First-principles data

| Formula | Symmetry | System | Theory | Remark | Result |
|---|---|---|---|---|---|
| Dy2IrAg | Fm-3m | (211) surface | r²SCAN | - | WF 3.25 eV |
| Cs3YSb2 | Ibam, no. 72 | - | HSE | - | calculated direct gap Eg^dir 1.31 eV; bandgap calculated with spin–orbit coupling (SOC) 1.28 eV |
| GeSeS | P4_2mc, no. 105 | - | HSE | - | calculated direct gap Eg^dir 1.42 eV |
| CoPtSi | Pnma, no. 62 | - | Meep, on r²SCAN | - | dense-line contrast of the mask 97.6 %; best focus (BF) difference between two pitches on the photomask 5.8 nm |
| ZnBe4Te5 | I-4m2, no. 119 | - | r²SCAN+rVV10 | - | volume per atom 23.5 Å³/atom |
| Mg2HfZr3N6 | C2/m, no. 12 | wavelength: 555, thickness: 200 | GGA-PBEsol | - | lowest principal plasma energy 4.81 eV; intermediate principal plasma energy normalized to the largest 0.99; transparency bandwidth above the lowest plasmon energy 0.00 eV; optical reflectance for 555 nm light 14 %; localised surface plasmon Q factor (−ε1/ε2) for 555 nm light 0.00; lightness in CIE L*a*b* colour space 45 |
| ZrCu | P4/nmm, no. 129 | - | r²SCAN | - | volume per atom 17.3 Å³/atom |
| Ra2LuTaO6 | Fm-3m, no. 225 | - | PBE0, of the electrons alone, at long wavelengths | - | birefringence δ 0.000; RI 2.036 |
| VO2F | Cc, no. 9 | - | r²SCAN | - | volume per atom 12.3 Å³/atom |
| FeAuO2 | P4_2/mcm, no. 132 | - | r²SCAN+U | - | crystallographic density Dx 7.74 g cm⁻³; E_compound − E_competing phases 257 meV/atom |
| CaRh2P2 | I4/mmm, no. 139 | - | revTPSS | - | calculated E_gap 0.00 eV |
| In6ReO12 | R-3, no. 148 | - | r²SCAN | the magnetic order is undecided | largest local moment 0.44 μ_B; spontaneous magnetization 0.05 T; energetic preference for ferromagnetism over the lowest-lying alternative ordering -1 meV per magnetic atom |